Computed values

We ran GGA-PBEsol on orthorhombic HgCd<sub>2</sub>Mg<sub>2</sub>Se<sub>5</sub> [#44] and found that its enthalpy of formation is -0.75 eV atom⁻¹.
When Ta4NbVN6 [P-6] is calculated with DFT-LDA, the enthalpy of formation is -1.52 eV atom⁻¹.
When cubic FeHfBa<sub>2</sub>O<sub>6</sub> [#225] is calculated with SCAN, the enthalpy of formation is -2.98 eV atom⁻¹.
We ran GGA-PBEsol on orthorhombic Al<sub>2</sub>Ga<sub>2</sub>N<sub>3</sub>As [#35] and found that its enthalpy of formation is -0.54 eV atom⁻¹.
When Ni5PtRh2 [I4/mmm] is calculated with GGA-PBEsol, the enthalpy of formation is 0.03 eV atom⁻¹.
When rhombohedral AlIn<sub>5</sub>N<sub>6</sub> [#146] is calculated with GGA-PBEsol, the enthalpy of formation is -0.22 eV atom⁻¹.
When tetragonal BiCa<sub>3</sub>BrCl<sub>2</sub> [#123] is calculated with GAM, the enthalpy of formation is -1.48 eV atom⁻¹.
When hexagonal Nb<sub>2</sub>TaC<sub>3</sub> [#187] is calculated with HSE (remark: doubtful: it includes the strain energy of another functional's geometry), the enthalpy of formation is -0.23 eV atom⁻¹.
When orthorhombic MgBaF<sub>4</sub> [#36] is calculated with vdW-DF-C09 (remark: doubtful: it includes the strain energy of another functional's geometry), the enthalpy of formation is -3.94 eV atom⁻¹.
When Rh2InSn3 [Fmm2] is calculated with HSE, the enthalpy of formation is -0.52 eV atom⁻¹.
We ran HSE on orthorhombic Pb<sub>2</sub>Hf [#63] and found that its enthalpy of formation is 0.07 eV atom⁻¹.
We ran PET-MAD-S 1.6+D3(BJ) (machine-learned potential) on tetragonal Al<sub>4</sub>Ga<sub>3</sub>As<sub>7</sub> [#119] and found that its enthalpy of formation is -0.53 eV atom⁻¹.